{"compound": "monoclinic HfO2", "space_group": "P21/c", "system": "Pb on Hf's site, net spin 1 μB at charge -1 and 0 μB at charge -2", "method": "HSE06", "remark": "one charge is never the lowest (negative U); the host also self-traps holes; such values missed their lab check", "luminescence band width at 0 K for capture of a hole by the defect with charge -2 [eV]": 0.54}